First-principles data

In3AlN2Sb2 in Cmm2, at 2 GPa by DFT (r2SCAN) -> longest distance from N to its first shell of neighbours 1.846 Å, change in volume -2.665 %